HSE06 (relaxed in HSE06) run on hydrogen interstitial (H_i) in a-In-Ga-Zn-O with In:Ga:Zn = 3:1:2, 168-atom cell, configuration 4 (remark: a learned potential made the glass; the activation energy is too high, to judge by measurements) finished: long-range migration barrier from the lowest-energy site, charge state +1 = 1.24 eV
ωB97M-V/SMD//B3LYP-D4 run on intermediate in the aqueous cleavage of the Si-Br bond of SiH3-Br by HF2⁻, 3 further explicit waters, etchant at 1 mol/L, associative path; at this point: adduct finished: bond order (Wiberg) of the Si–Br linkage to the departing fragment = 0.29, IAO charge on the central Si atom = 0.98 e, partial charge on the leaving bromine from intrinsic atomic orbital analysis = -0.81 e, bond order (Wiberg) of the new Si–F linkage = 0.49
HSE06-D3(BJ)//r²SCAN+rVV10 run on bare m-HfO2(-111), reaction Hf(NMe2)4 → Hf(NMe2)3* + NMe2* (dissociative adsorption), 1.31 nm² surface cell (remark: not checked against measurements) finished: energy of adsorption before reaction, with negative values for bound states = -4.05 eV, reaction energy at the most stable site found, from separated reactants to product = -4.40 eV
r²SCAN+rVV10 run on AlMe2Cl adsorbed on GaAs(100)-(2×2), ending in As-S pairs, adsorbed as the whole molecule, 0.78 per square nanometre (remark: not checked against measurements; counts from the monomer, though the vapour can be largely dimers) finished: adsorption energy, defined as E(adsorbate/surface) − E(surface) − E(free adsorbate) = -1.25 eV
r2SCAN run on added Mo atom in a-In2O3, charge: +6, configurational average over supercells (remark: a learned potential made the glass) finished: Bader charge of Mo in the initial-state minimum before the hop = 2.81 e, total magnetic moment in the initial state of migration = 0 μ_B, minimum Mo–neighbour separation at the beginning of the migration path = 1.77 Å, strain energy of the amorphous host at the initial state of the hop = 11.17 eV
LAK on r²SCAN geometries run on amorphous mixed oxide of indium, gallium and zinc in the atomic proportions 4:1:1, Ga atom (bonded to 4 O; 3.66 Å from the defect) at an O vacancy holding two H (charge +2; as one H on metal and a hydroxyl; the missing O was bonded to 2 In, 1 Ga and 1 Zn; nearest metals In at 1.6 Å, Ga at 2.4 Å, In at 2.5 Å, Zn at 2.8 Å and In at 3.7 Å) (remark: such values missed their lab check; a learned potential made the glass; the sign means little, as η is near 1) finished: gallium-71 quadrupolar coupling C_Q = 10.7 MHz
ωB97M-V/C-PCM//B3LYP-D4 with no outer waters and a literature proton hydration energy run on reaction [SbCl2(OH)(H2O)] + Cl⁻ + H⁺ ⇌ [SbCl3(H2O)] + H2O in aqueous solution (remark: not checked against measurements, and ωB97M-V/SMD's mean absolute error on binding constants is 8.1 log units) finished: log K value for the reaction at 25 °C = -0.2
r2SCAN run on Sc-doped, O-deficient tetragonal Hf0.5Zr0.5O2 (P42/nmc) with Sc on 12.5% of cation sites and compensating vacancies on 3.12% of O sites, polar-phase (001) in-plane lattice, ε∥ = 0%, this phase in its lowest-energy epitaxial orientation, single quasirandom Hf14Zr14Sc4O62 supercell (remark: not checked against measurements; the tetragonal cell is distorted, and is tetragonal only on average) finished: shortest pseudocubic lattice parameter = 5.054 Å, intermediate pseudocubic lattice parameter = 5.112 Å, maximum pseudocubic lattice parameter = 5.235 Å
r2SCAN run on TiAl (space group P4/mmm), cleavage fracture on (001) planes, L10-ordered, one face Ti-terminated and the other Al-terminated, cut across a 2.03 Å interplanar gap (remark: r2SCAN probably overstates the clean faces' magnetism) finished: largest magnetic moment on any atom after rigid separation by 0.45 Å = 0.75 μ_B, largest magnetic moment on any atom after rigid separation by 0.6 Å = 0.76 μ_B, largest magnetic moment on any atom after rigid separation by 0.8 Å = 0.77 μ_B, largest magnetic moment on any atom after rigid separation by 1.05 Å = 0.78 μ_B, largest magnetic moment on any atom after rigid separation by 1.4 Å = 0.78 μ_B, largest magnetic moment on any atom after rigid separation by 1.9 Å = 0.78 μ_B
HSE06-D3(BJ)//r²SCAN+rVV10 with a ωB97M-V cluster correction run on Si(111) with a full layer of H, one on each top Si atom, etch step (*Si)GeI3 + HF(g) → *SiH + GeI3F(g) (HF breaking the last Ge-Si back bond), 1.15 nm² surface cell (remark: r2SCAN+rVV10 missed its lab check on barriers) finished: E(TS) − E(adsorbed state) = 2.71 eV, TS energy relative to separated reactants = 2.50 eV, reverse activation energy from the adsorbed products = 2.49 eV
HSE06 run on zinc-blende SiGe, (F_{i} + v_{Ge}) complex, an ordered alloy, charge -1, spin 1, about Cs symmetry, nucleus: Si with 4 Ge at 2.40 Å, 6.09 Å from the atom with the most spin, mean of 2 alike finished: Voronoi atomic spin population ρ = 0.015 electrons, net s-electron spin within the atom's projector augmented-wave sphere = 0.002 electrons, spin-up minus spin-down p occupation in the atom's PAW sphere = 0.005 electrons
r2SCAN run on rutile SnO2, Al_{Sn}, q = -1 (remark: such values missed their lab check, which had only other elements) finished: average change in tin 3d binding energy from its perfect-crystal value for 2 atoms 3.1 Å from the defect center (initial-state approximation) = -0.39 eV, average change in tin 3d binding energy from its perfect-crystal value for 3 atoms 3.7 Å from the defect center (initial-state approximation) = -0.33 eV
r²SCAN+rVV10 run on wurtzite Al0.67Sc0.33N doped with Ti (18.8% of cation sites), charge-compensated by cation vacancies (6.25% of cation sites), unstressed, disorder represented by a single Al20Sc16Ti9N48 quasirandom cell finished: mean BEC of Al perpendicular to c = 2.78 e, mean Born effective charge of aluminum parallel to the c axis = 3.12 e, mean BEC of Sc perpendicular to c = 3.13 e, mean Born effective charge of scandium parallel to the c axis = 3.78 e, mean BEC of Ti perpendicular to c = 4.01 e, mean Born effective charge of titanium parallel to the c axis = 4.62 e
binary-encounter-Bethe (BEB) theory on Hartree-Fock orbitals with an ωB97M-V threshold run on gaseous NbBr4, name: niobium tetrabromide (remark: not checked against measurements; its ionization threshold is unsure; Hartree-Fock's electronic state may differ from DFT's) finished: 50 eV total electron ionisation (EI) cross-section = 18.4 Å², 70 eV total electron ionisation (EI) cross-section = 18.8 Å², 100 eV total electron ionisation (EI) cross-section = 17.8 Å², 200 eV total electron ionisation (EI) cross-section = 13.5 Å², 500 eV total electron ionisation (EI) cross-section = 7.69 Å², 1000 eV total electron ionisation (EI) cross-section = 4.60 Å²
transition-state theory on HSE06-D3(BJ)//r²SCAN+rVV10 with a ωB97M-V cluster correction run on germanium (100) surface in the 2×1 reconstruction with one chlorine atom at each end of every dimer, etch step (*Ge)2(*GeCl)GeCl + H2O(g) → (*Ge)2(*GeCl)Ge(OH) + HCl(g) (H2O replacing Cl), 1.28 nm² surface cell (remark: r2SCAN+rVV10 missed its lab check on barriers; the products lie above the transition state) finished: log10(r/s⁻¹) for barrier crossing per vacant site from the gas at 1 Torr and 25 °C = -5.0, log10(r/s⁻¹) for barrier crossing per vacant site from the gas at 1 Torr and 250 °C = -2.1, log10(r/s⁻¹) for barrier crossing per vacant site from the gas at 1 Torr and 600 °C = -0.5, log10 of the rate constant in s⁻¹ for passage from the adsorbed state through the TS at 25 °C = -2.8, log10 of the rate constant in s⁻¹ for passage from the adsorbed state through the TS at 250 °C = 3.5, log10 of the rate constant in s⁻¹ for passage from the adsorbed state through the TS at 600 °C = 6.8
r2SCAN run on interstitial O at the coincidence interface of B20 CoSi(001) with Ru(0001), 1 solute per 0.96 nm², 5:15 surface unit cell match, twist angle 11.6°, Ru strain 2.5% and -1.4% (remark: this method missed its lab check; an idealized interface, with no sites tried inside the Ru; may not be fully relaxed; the host has moments that may be an artifact; the interface was relaxed in a higher electronic state; the conductor would break within itself first) finished: ΔW_sep per solute atom (Rice-Wang), solute on the Ru fracture surface, negative for embrittlement = -2.36 eV, areal change in interface separation energy caused by the solute, solute left on the Ru surface = -0.39 J/m2